At the DFT (r2SCAN) level, Ti-doped Rh Σ5 (210)[001] symmetric tilt grain boundary (fcc) (substitutional at the most open Rh site, one solute per 0.81 nm²) (remark: this method missed its lab check) shows a segregation energy from a substitutional site in bulk Rh (negative if bound) of 0.22 eV.